DFT results

Task: estimate the PBE result for Pb2Ge2TeSe3 in Cm (remark: doubtful).
Answer: mixing energy relative to Ge4TeSe3 and Pb4TeSe3 in the R3m structure 2.250 meV atom⁻¹